Calculated properties

We ran PBEsol on InVO4 (indium vanadate) (I4_1/a) and found that its threshold energy for strong absorption (10 per micrometer) is 2.870 eV, its refractive index at a wavelength of 589 nm is 2.784 and its refractive index at a wavelength of 193 nm is 2.078.